Simulation summary

## monoclinic hafnia (space group P2_1/c, monoclinic), complex of a H interstitial and an In-on-Hf substitution (H_i–In_Hf), defect charge of 0
DFT (r2SCAN) results
remark: such values missed their lab check
initial-state ΔBE(O 1s) vs. defect-free crystal (single atom at r = 1.1 Å from defect center): 1.55 eV
initial-state ΔBE(O 1s) vs. defect-free crystal (single atom at r = 2.1 Å from defect center): -0.26 eV
mean initial-state O 1s binding energy shift of 2 atoms at 2.2 Å from the defect centre, relative to the pristine crystal: -0.22 eV
initial-state ΔBE(O 1s) vs. defect-free crystal (single atom at r = 2.7 Å from defect center): -0.14 eV
mean initial-state O 1s binding energy shift of 2 atoms at 3.1 Å from the defect centre, relative to the pristine crystal: 0.04 eV
initial-state ΔBE(O 1s) vs. defect-free crystal (single atom at r = 3.2 Å from defect center): -0.07 eV